As measured, the (110) surface of InP (F-43m) has a surface energy of 0.86 J/m² (single crystal, (110) face, indentation bend fracture). DFT-r2SCAN predicts that a zinc-blende indium(III) phosphide(110) slab in F-43m has a surface formation energy of 0.72 J/m2. Experiment gives ZnS0.5Te0.5 (alloy) a band gap of 2.36 eV. DD-r²SCANH with spin-orbit coupling predicts that Zn2TeS in P-4m2 has a calculated E_gap of 2.03 eV. GW (G0W0 from r²SCAN) gives BaZnAsF in P4/nmm (start: r²SCAN) a calculated E_gap of 1.31 eV. DFT-r2SCAN predicts that a MnPd2As(211) slab in Fm-3m has a work function Φ of 4.63 eV. HSEsol gives Na2HgGeTe4 in I-42m a mean atomic volume of 29.0 Å^3/atom. DFT-r2SCAN predicts that MnPdF6 in R-3 (remark: the magnetic order is undecided) has a maximum local magnetic moment of 2.37 μ_B, a magnetisation μ0M of 0.12 T and an E(lowest non-FM order) − E(FM) of -16 meV per magnetic atom. Boltzmann equation in r²SCAN+rVV10 gives Sb2AsS2 in C2/m (remark: relaxed again to a volume 9% larger than its try's) a mean relative phonon linewidth at 300 K (dispersion-corrected r2SCAN) of 11.6 %. DFT-r2SCAN gives SrLa2Cu6 in P6/mmm a mean atomic volume of 21.1 Å^3/atom. DFT-r2SCAN predicts that a NaTa3O8(001) slab in P2_1/c has an ionization potential (IP) of 8.17 eV. DFT-r2SCAN gives Zr5AlPb3 in P6_3/mcm a mean atomic volume of 22.3 Å^3/atom. DFT-PBEsol gives SmNiTl in P-62m a mean atomic volume of 20.5 Å^3/atom. DFT-r2SCAN gives CrZn5 in Cmmm an absolute ratio of negative- to positive-Grüneisen mode contributions to thermal expansion at 300 K, calculated with r²SCAN of 0.00 %, a direction-averaged CLTE at 300 K (full QHA with r2SCAN) of 24.5 10⁻⁶/K and an absolute difference between the r2SCAN mean linear thermal expansion coefficient at 300 K and 21 × 10⁻⁶/K of 0.4 10⁻⁶/K. DFT-r2SCAN predicts that BiCuOTe in P4/nmm has a rigidity modulus of 22 GPa and a Young's modulus E of 60 GPa. phonons at Γ and the response to a field (r²SCAN) predicts that LaIrO3 in Pnma has an AMSET input static dielectric constant ε0 of 20.0 and an effective polar phonon energy of 37 meV. DFT-r2SCAN predicts that Sc6CAs2 in P2_1/c has a mean atomic volume of 19.5 Å^3/atom. DFT-r2SCAN predicts that ZnInAlS4 in I-4 has a κph,a (300 K, r2SCAN BTE) of 9.69 W m⁻¹ K⁻¹, a r2SCAN lattice thermal conductivity κL in the b direction at 300 K from the phonon Boltzmann equation of 9.69 W m⁻¹ K⁻¹, a c-axis lattice thermal conductivity at 300 K from the Boltzmann transport equation with r2SCAN of 11.12 W m⁻¹ K⁻¹, a cutoff MFP giving half of the total lattice thermal conductivity at 300 K by the BTE with the r2SCAN meta-GGA of 154.3 nm, a direction-averaged phonon thermal conductivity of the isotopically pure crystal at 300 K from the Boltzmann transport equation with r2SCAN of 10.30 W m⁻¹ K⁻¹ and a 4ph scattering rate Γ_4ph normalised by the total rate for heat-carrying modes at 300 K (BTE with r2SCAN force constants) of 9.0 %. DFT-r2SCAN gives a TbOsB2(100) slab in Pnma a surface formation energy of 2.35 J/m2. DFT-r2SCAN gives the (116) surface of In2AlAs3 in I-4m2 a surface formation energy of 0.64 J/m2. DFT-r2SCAN predicts that zircon-type scandium orthovanadate has a κph,a (300 K, r2SCAN BTE) of 3.98 W m⁻¹ K⁻¹, a r2SCAN lattice thermal conductivity κL in the b direction at 300 K from the phonon Boltzmann equation of 3.98 W m⁻¹ K⁻¹, a c-axis lattice thermal conductivity at 300 K from the Boltzmann transport equation with r2SCAN of 3.77 W m⁻¹ K⁻¹, a cutoff MFP giving half of the total lattice thermal conductivity at 300 K by the BTE with the r2SCAN meta-GGA of 3.2 nm, a direction-averaged phonon thermal conductivity of the isotopically pure crystal at 300 K from the Boltzmann transport equation with r2SCAN of 3.92 W m⁻¹ K⁻¹ and a 4ph scattering rate Γ_4ph normalised by the total rate for heat-carrying modes at 300 K (BTE with r2SCAN force constants) of 14.2 %. Boltzmann equation in PET-MAD, on a structure that the potential relaxed and DFT didn't gives CaCd4O5 in P-6m2 (temperature: 300) a mean LTC at 300 K (phonon Boltzmann equation, machine-learned force field) of 11.39 W m⁻¹ K⁻¹, a largest principal value of the lattice thermal conductivity tensor at 300 K (machine learning interatomic potential, phonon BTE) of 15.72 W m⁻¹ K⁻¹, a κL along the lowest-κ direction at 300 K (MLIP, BTE) of 9.22 W m⁻¹ K⁻¹, a lattice thermal conductivity anisotropy ratio κ_max/κ_min at 300 K (BTE, machine-learned potential) of 1.70, a mean phonon thermal conductivity κph at 300 K for isotopically pure material (Boltzmann transport, machine-learned force field) of 11.70 W m⁻¹ K⁻¹ and an average phonon broadening relative to mode frequency at 300 K from the BTE with a machine-learning force field of 2.70 %. DFT-r2SCAN predicts that HgCd4Te5 in R3m has a κph,a (300 K, r2SCAN BTE) of 1.66 W m⁻¹ K⁻¹, a r2SCAN lattice thermal conductivity κL in the b direction at 300 K from the phonon Boltzmann equation of 1.66 W m⁻¹ K⁻¹, a c-axis lattice thermal conductivity at 300 K from the Boltzmann transport equation with r2SCAN of 1.18 W m⁻¹ K⁻¹, a cutoff MFP giving half of the total lattice thermal conductivity at 300 K by the BTE with the r2SCAN meta-GGA of 32.8 nm, a direction-averaged phonon thermal conductivity of the isotopically pure crystal at 300 K from the Boltzmann transport equation with r2SCAN of 1.51 W m⁻¹ K⁻¹ and a 4ph scattering rate Γ_4ph normalised by the total rate for heat-carrying modes at 300 K (BTE with r2SCAN force constants) of 34.9 %. DFT-HSE06 predicts that AgGaTeS in Cc has a total magnetic moment per atom of 0.00 μB/atom. DFT-r2SCAN gives aluminium monosulfide (AlS) in R3m a total magnetic moment per atom of 0.00 μB/atom. at 0 K, r²SCAN predicts that Ag2ZnSiS4 in Pc has a maximum rij^S of 2.86 pm/V, a maximum clamped n³r/ε (ε along the applied field) of 4.81 pm/V and a n³r^S in the optimum orientation of 41.5 pm/V.